First-principles data

Within r²SCAN+rVV10 with HSE06 band edges, F-43m AlP(110) on I4mm BaSrTi2O6(100) [perovskite (110)] is found to have a ΔEv (AlP relative to BaSrTi2O6) of 2.81 eV and a ΔEc (AlP relative to BaSrTi2O6) of 1.77 eV.
orthorhombic Cs2P3 (001) deposited on monoclinic tantalum oxynitride (111) was studied in r²SCAN+rVV10 with HSE06 band edges, where its ΔEv (Cs2P3 relative to TaON) equals 2.89 eV and its ΔEc (Cs2P3 relative to TaON) equals 1.20 eV.
Within r²SCAN+rVV10, a film of orthorhombic ZrGeTe4 (010) on orthorhombic Bi2TeO6 (010) is found to have a work of separation W_sep of 0.234 J/m², a minimum distance across the interface d_min of 2.12 Å and an interfacial dipole shift of -0.363 eV.
Within r²SCAN+rVV10, a film of orthorhombic tin monosulfide (100) on tetragonal bismuth oxyselenide (101) is found to have a work of separation W_sep of 0.504 J/m², a minimum distance across the interface d_min of 2.21 Å and an interfacial dipole shift of 0.824 eV.
Within HSE06 with spin-orbit coupling where it matters, averaged at 300 K, over all directions, Cd3Te2S in Cc (carriers: holes) is found to have a ⟨mh*⟩ (HSE06) of 0.56 mₑ.
Al in the Ag matrix (T = 600 K) was studied in r²SCAN, where its GB segregation free energy equals -0.141 eV, its strongest segregation energy equals -0.236 eV and its volume increase per atom of solute in solid solution equals -2.46 Å³.
a film of Cu3Au-type NbIr3 (110) on orthorhombic Ca3GeO (121) was studied in r²SCAN+rVV10 (remark: this method failed a lab check: work of separation), where its work of separation W_sep equals 2.57 J/m².
gallium selenide/hafnium disulfide bilayer was studied in HSE06 with r²SCAN's spin-orbit shift, where its calculated bandgap of HfS2 equals 2.01 eV and its calculated bandgap of GaSe equals 2.98 eV.
Within r²SCAN+rVV10, a film of body-centered cubic tantalum (110) on orthorhombic strontium hafnate (001) (remark: this method failed a lab check: work of separation) is found to have a work of separation W_sep of 2.15 J/m².
the In0.5Ga0.5P/In0.3125Al0.25Ga0.4375As0.1875P0.8125 heterojunction on a (001) GaAs substrate was studied in HSE06+SOC, where its ΔEv (In0.5Ga0.5P relative to In0.3125Al0.25Ga0.4375As0.1875P0.8125) equals 0.00489 eV, its calculated bandgap of In0.5Ga0.5P equals 1.94 eV and its calculated bandgap of In0.3125Al0.25Ga0.4375As0.1875P0.8125 equals 2.06 eV.
the face-centered cubic aluminum (111)/orthorhombic strontium metavanadate (001) interface was studied in r²SCAN+rVV10 with HSE06 band edges (remark: this method failed a lab check: a barrier's change between two metals on one substrate), where its n-type Schottky barrier height equals 0.549 eV and its p-type Schottky barrier height equals 3.66 eV.
Within r²SCAN+rVV10, R-3m LiCoO2(10-14) on F-43m GaAs(110), fit 2 is found to have a work of separation W_sep of 1.09 J/m², a minimum distance across the interface d_min of 1.95 Å and an interfacial dipole shift of -0.481 eV.
Within r²SCAN+rVV10, I4/mmm VNi3(001) on Pm-3m LaAlO3(100), fit 2 is found to have a minimum distance across the interface d_min of 1.92 Å and an interfacial dipole shift of 2.54 eV.
a film of cubic lanthanum dihydride (110) on cubic LaMg (110) was studied in r²SCAN+rVV10, where its work of separation W_sep equals 1.50 J/m², its minimum distance across the interface d_min equals 2.43 Å and its contact potential difference Φ(LaH2) − Φ(LaMg) equals -1.61 eV.
Within HSE06+SOC, Ge/In0.3125Al0.6875As0.9375P0.0625 on GaAs(110) (remark: this method failed a lab check: barrier for electrons) is found to have a ΔEc (In0.3125Al0.6875As0.9375P0.0625 relative to Ge) of 0.0243 eV.
Within r²SCAN+rVV10 with HSE06 band edges, the face-centered cubic gold (111)/trigonal gallium arsenate (01-12) interface (remark: this method failed a lab check: a barrier's change between two metals on one substrate) is found to have an n-type Schottky barrier height of 1.76 eV and a p-type Schottky barrier height of 3.55 eV.
monoclinic zirconia (110) deposited on triclinic CaGe2O5 (10-1) was studied in r²SCAN+rVV10 with HSE06 band edges, where its ΔEv (ZrO2 relative to CaGe2O5) equals -0.557 eV and its ΔEc (ZrO2 relative to CaGe2O5) equals -0.0249 eV.
Within r²SCAN+rVV10 with HSE06 band edges, orthorhombic gadolinium scandate (001) deposited on tetragonal tin dioxide (100) (remark: 4f levels left out) is found to have a ΔEv (GdScO3 relative to SnO2) of -0.145 eV and a ΔEc (GdScO3 relative to SnO2) of 3.28 eV.
the lanthanum gallate/CaHf0.25Sn0.75O3 heterojunction on a (001) LaAl0.75Y0.25O3 substrate was studied in a dielectric-dependent hybrid+SOC (remark: this method failed a lab check: barrier for electrons), where its ΔEc (CaHf0.25Sn0.75O3 relative to LaGaO3) equals -0.555 eV.
In0.6875Al0.0625Ga0.25As/InAs0.4375P0.5625 on InP(001) was studied in HSE06+SOC, where its ΔEc (InAs0.4375P0.5625 relative to In0.6875Al0.0625Ga0.25As) equals 0.114 eV, its ΔEv (In0.6875Al0.0625Ga0.25As relative to InAs0.4375P0.5625) equals 0.183 eV, its calculated bandgap of In0.6875Al0.0625Ga0.25As equals 0.600 eV and its calculated bandgap of InAs0.4375P0.5625 equals 0.896 eV.
Within r²SCAN+rVV10, a film of hexagonal SrAs (10-10) on cubic germanium (100) is found to have a work of separation W_sep of 1.62 J/m², a minimum distance across the interface d_min of 2.47 Å and an interfacial dipole shift of -1.78 eV.
rhombohedral aluminum fluoride (01-12) deposited on hexagonal zinc oxide (10-10) was studied in r²SCAN+rVV10 with HSE06 band edges, where its ΔEv (AlF3 relative to ZnO) equals -4.75 eV and its ΔEc (AlF3 relative to ZnO) equals 3.47 eV.
silver (001) bonded to molybdenum monocarbide (10−11) was studied in r²SCAN+rVV10, where its work of separation W_sep equals 2.31 J/m², its W_adh (upper limit 2 × metal surface energy) equals 2.31 J/m², its angle of contact equals 38.2 ° and its interlayer distance at the interface equals 2.25 Å.
Ge/Al0.3125Ga0.6875As0.625P0.375 on Ge(110) was studied in HSE06+SOC, where its ΔEv (Ge relative to Al0.3125Ga0.6875As0.625P0.375) equals 0.908 eV, its calculated bandgap of Ge equals 0.716 eV and its calculated bandgap of Al0.3125Ga0.6875As0.625P0.375 equals 1.95 eV.
rhombohedral bismuth telluride (0001) deposited on rhombohedral sodium yttrium sulfide (0001) was studied in r²SCAN+rVV10 with HSE06 band edges, where its ΔEv (Bi2Te3 relative to NaYS2) equals -0.281 eV and its ΔEc (Bi2Te3 relative to NaYS2) equals -3.20 eV.
Within r²SCAN+rVV10 with HSE06 band edges, cubic cadmium telluride (110) deposited on antifluorite sodium oxide (110) is found to have a ΔEv (CdTe relative to Na2O) of 1.08 eV and a ΔEc (CdTe relative to Na2O) of -1.22 eV.
cubic TiPtSn (100) deposited on kesterite-type Cu2ZnGeTe4 (001) was studied in r²SCAN+rVV10 with HSE06 band edges, where its ΔEv (TiPtSn relative to Cu2ZnGeTe4) equals 0.0530 eV and its ΔEc (TiPtSn relative to Cu2ZnGeTe4) equals 0.869 eV.
Mn in the Cu matrix (T = 400 K) was studied in r²SCAN, where its GB segregation free energy equals -0.238 eV, its strongest segregation energy equals -0.346 eV and its volume increase per atom of solute in solid solution equals 3.48 Å³.
Within r²SCAN+rVV10, a film of 3C-Ag (111) on cubic xenon (111) (remark: this method failed a lab check: work of separation) is found to have a work of separation W_sep of 0.231 J/m².
Within r²SCAN+rVV10, a film of fcc copper (111) on fluorite-type radium fluoride (111) is found to have a minimum distance across the interface d_min of 2.22 Å and an interfacial dipole shift of 1.70 eV.
Within r²SCAN, TiSi2-type titanium digermanide is found to have a heat of formation of -0.39 eV per atom.
Pm-3n Nb3Ge(100) on Pca21 ZrO2(100) was studied in r²SCAN+rVV10 (remark: this method failed a lab check: work of separation), where its work of separation W_sep equals 2.59 J/m².